Simulation summary

formula  space group  case  theory  remark  ΔE_f [eV]
tetragonal Sn4AgSb5  I4/mmm  neutral vacancy on the antimony sublattice (V_Sb) (next to 4 Ag and 2 Sn), 50-atom supercell, referenced to the pure elements  DFT-HSE06  doubtful: it includes the strain energy of another functional's geometry  -0.09
tetragonal AlAu14Mg  P4/mmm  neutral vacancy on the gold sublattice (V_Au) (site 5 of 5), 32-atom supercell, referenced to the pure elements  rMS-RPBEl  doubtful: it includes the strain energy of another functional's geometry  0.69
cubic RhFeNb6  Pm-3  neutral antisite iron on the rhodium sublattice (Fe_Rh), 32-atom supercell, referenced to the pure elements  DFT-PBEsol  -  0.94
Ni2InSn  Pmm2  neutral Sn vacancy (site 3 of 3), 24-atom cell, from the pure elements  DFT (LDA)  doubtful: it includes the strain energy of another functional's geometry  2.10
BaLaO  P4/nmm  neutral La-on-Ba antisite, 24-atom cell, from the pure elements  DFT-HSE06  doubtful: it includes the strain energy of another functional's geometry  0.77
monoclinic AlInSe2  Cc  neutral vacancy on the aluminum sublattice (V_Al), 32-atom supercell, referenced to the pure elements  DFT-r2SCAN  -  2.37
TaMoS3Se  P-3m1  neutral Ta-on-Mo antisite, 36-atom cell, from the pure elements  rVV10  -  -0.77
hexagonal AlVLa3S7  P6_3  neutral antisite aluminum on the lanthanum sublattice (Al_La), 24-atom supercell, referenced to the pure elements  DFT (LDA)  not the ground state; doubtful: it includes the strain energy of another functional's geometry  4.52
monoclinic Al2Ga4P3As3  Pm  neutral antisite aluminum on the gallium sublattice (Al_Ga) (next to 2 As and 2 P), 24-atom supercell, referenced to the pure elements  PBEsol+D3(BJ)  doubtful: it includes the strain energy of another functional's geometry  -0.27
tetragonal Ga4V2Hf  I4/mmm  neutral vacancy on the hafnium sublattice (v_Hf), 28-atom supercell, referenced to the pure elements  DFT-HSE06  doubtful: it includes the strain energy of another functional's geometry  1.99
orthorhombic Cs2SeS2  Cmc2_1  neutral vacancy on the selenium sublattice (V_Se), 40-atom supercell, referenced to the pure elements  DFT-PBEsol  -  0.83
orthorhombic Cu2RbBr3  Cmcm  neutral vacancy on the bromine sublattice (V_Br) (5-fold site), 24-atom supercell, referenced to the pure elements  r2SCAN+D3(BJ)  doubtful: it includes the strain energy of another functional's geometry  3.81
Y4RuIr2  R-3m  neutral H interstitial, 28-atom cell, from the pure elements  SOGGA11  doubtful: it includes the strain energy of another functional's geometry  -0.37
monoclinic AlGa5N5As  Cm  neutral vacancy on the nitrogen sublattice (V_N) (site 2 of 5), 36-atom supercell, referenced to the pure elements  DFT-HSE06  doubtful: it includes the strain energy of another functional's geometry  3.51
orthorhombic Al2CuNi3  Cmmm  neutral vacancy on the nickel sublattice (V_Ni) (next to 6 Al, 2 Cu and 4 Ni), 36-atom supercell, referenced to the pure elements  vdW-DF2  doubtful: it includes the strain energy of another functional's geometry  0.76
tetragonal ReCs2FBr5  I4mm  neutral vacancy on the bromine sublattice (V_Br) (site 1 of 2), 36-atom supercell, referenced to the pure elements  DFT-r2SCAN  not the ground state  2.91
cubic Ru7Lu4Ge6  Im-3m  neutral vacancy on the lutetium sublattice (V_Lu), 34-atom supercell, referenced to the pure elements  PET-MAD-S 1.6 (machine-learned potential)  -  4.82
triclinic Al7Ti3  P-1  neutral antisite aluminum on the titanium sublattice (Al_Ti) (next to 10 Al and 2 Ti), 30-atom supercell, Al-rich conditions  DFT-HSE06  doubtful: it includes the strain energy of another functional's geometry  0.10
In3GaAl4P8  P3m1  neutral Ga-on-In antisite (site 1 of 3), 48-atom cell, from the pure elements  DFT (LDA)  doubtful: it includes the strain energy of another functional's geometry  -0.41
Sb2STe2  -  neutral vacancy on the sulfur sublattice (V_S) (3-fold site) in a sheet, 40-atom supercell, referenced to the pure elements  DFT-HSE06  doubtful: the cells may differ in a second way, such as a distortion that only some of them made, so their differences needn't come from the stated change  0.92
rhombohedral AlIn2VO6  R3  neutral vacancy on the oxygen sublattice (v_O) (site 2 of 2), 40-atom supercell, referenced to the pure elements  r2SCAN+rVV10  doubtful: it includes the strain energy of another functional's geometry  4.76
tetragonal Zn4TaZr5  P4/mmm  neutral vacancy on the zirconium sublattice (V_Zr) (site 1 of 3), 40-atom supercell, referenced to the pure elements  DFT-PBEsol  -  2.29
trigonal NiPtCoSi6  P3m1  neutral vacancy on the platinum sublattice (V_Pt), 36-atom supercell, referenced to the pure elements  DFT-HSE06  doubtful: it includes the strain energy of another functional's geometry  3.55
Ta2W2Se7Te  Pm  neutral W vacancy (next to 4 Se and 2 Te), 24-atom cell, from the pure elements  PET-OMAD-S (machine-learned potential)  doubtful: it includes the strain energy of another functional's geometry  3.05